ZrTiGe<sub>2</sub>O<sub>8</sub> (space group C222) by r2SCANh → computed band gap 4.12 eV
zinc-blende CdS, -1% axial strain in the [001] direction by PET-OMAD-S (machine-learned potential) → energy relative to the unstrained cell 0.177 meV/atom, uniaxial stress, positive in tension -0.237 GPa
Bi<sub>4</sub>Te<sub>4</sub>SeS (space group P2/m) by SCAN+rVV10 (remark: doubtful: the gap is so narrow that the bands may be inverted) → hole mass (harmonic mean over directions) 0.110 m_e
P4Se4Br3Cl (space group Cm) by PET-MAD-S 1.6+D3(BJ) (machine-learned potential) (remark: without LO-TO splitting) → highest zone-center phonon frequency 437 cm⁻¹
GaAlS3 (space group Cc) by r2SCAN → mean electronic relative permittivity 4.947, long-wavelength refractive index (mean over directions) 2.224
half-Heusler ZrRhBi, (001)-plane biaxial strain: -2% by HSE06 → computed band gap 1.31 eV
ZrTiSe2Te2 (space group P3m1), +1% uniaxial strain along [11-20] by r2SCAN+D3(BJ) → lowest optical phonon at the zone centre (negative if imaginary) 24.22 cm⁻¹
LaBr<sub>2</sub>I (space group R-3m) by r2SCAN → hole mass (harmonic mean over directions) 1.325 m_e
SrZnGa (space group Imm2) by HSE06 → computed band gap 0.00 eV
LiNbO3-type ZnSnO<sub>3</sub> by PBEsol (remark: doubtful) → static dielectric constant 16.6
ScCoIr<sub>2</sub>B<sub>2</sub> (space group Cccm), (010)-plane biaxial strain: +2% by PET-OMat-S (machine-learned potential) → volume 12.5 Å³ per atom
Nb2VAl3 (space group C2/m) by LDA (remark: doubtful: it includes the strain energy of another functional's geometry) → energy of mixing from VAl and NbAl in the Cmmm structure 8.586 meV/atom
Sn<sub>3</sub>STe<sub>5</sub> (space group P3m1) by HSE06 → density of states within about 0.2 eV of the Fermi level 0.493 states/eV per atom
NaBaLaWO<sub>6</sub> (space group F-43m) by LDA → computed band gap 2.53 eV
CaBe<sub>5</sub>As<sub>4</sub> (space group P-3m1) by r2SCAN → volume 15.7 Å³ per atom
Ca2PtGaO6 (space group R-3), at 8 GPa by PBEsol (remark: without LO-TO splitting) → highest zone-center phonon frequency 771 cm⁻¹
ordered Rb<sub>0.5</sub>Li<sub>2.5</sub>Bi (space group P3m1) by SG4 → shear modulus (Hill average) 9.72 GPa, Young's modulus (Hill average) 24.51 GPa, elastic constant C11 48.22 GPa, elastic constant C12 11.47 GPa, elastic constant C13 3.32 GPa, elastic constant C33 28.73 GPa
Al4PAs2Sb (space group I-42m), +1% uniaxial strain along [100] by r2SCAN → volume 23.8 Å³ per atom
MgYCu2 (space group Fm-3m) by LDA → density of states within about 0.2 eV of the Fermi level 0.793 states/eV per atom, mean Fermi velocity 4.592 10⁵ m/s
BeCdGe2As4 (space group I-4) by SevenNet-0 (machine-learned potential) → lowest optical phonon at the zone centre (negative if imaginary) 55.13 cm⁻¹
ScPtRhIn (space group F-43m) by r2SCAN → computed band gap 0.00 eV
Pd<sub>3</sub>Hg (space group I4/mmm) by HSE12s → volume 16.2 Å³ per atom
MgZrZnSn (space group Pmmm) by PET-MAD-S 1.6 (machine-learned potential) (remark: without LO-TO splitting) → highest zone-center phonon frequency 289 cm⁻¹
VRuCoSi<sub>3</sub> (space group R3m), (0001)-plane biaxial strain: +1% by SevenNet-0 (machine-learned potential) (remark: without LO-TO splitting) → highest zone-center phonon frequency 312 cm⁻¹
Ba5Te3SSe (space group Cm) by HSE06 → computed band gap 2.36 eV
ordered Mg<sub>0.5</sub>Cd<sub>0.5</sub>O (space group R-3m) by r2SCAN → formation energy -2.06 eV per atom
ordered PtSi<sub>0.25</sub>Ge<sub>0.75</sub> (space group R3m), at the lattice parameters of Sn<sub>4</sub>SiGe<sub>3</sub> by r2SCAN (remark: doubtful: a control may not isolate what it is meant to, or may not be quite as described) → density of states within about 0.2 eV of the Fermi level 0.272 states/eV per atom
SrMgHgN2 (space group I4mm) by PBEsol → formation energy -0.23 eV per atom
Hg2PCl2 (space group C2/m) by r2SCAN (remark: without LO-TO splitting) → highest zone-center phonon frequency 466 cm⁻¹
CaPdGe (space group P6<sub>3</sub>/mmc) by r2SCAN → density 5.794 g/cm³, mean distance to the nearest neighbour 2.723 Å, lattice constant a 4.337 Å, lattice constant c 7.712 Å, mean distance from the Pd site to its 3 nearest neighbours 2.504 Å
Ba<sub>4</sub>N<sub>2</sub>HBr (space group R-3m) by r2SCAN+D3(BJ)-ATM → static dielectric constant 50.5
HfNb<sub>2</sub>WP<sub>4</sub> (space group Pmm2) by OFR2 → formation energy -0.93 eV per atom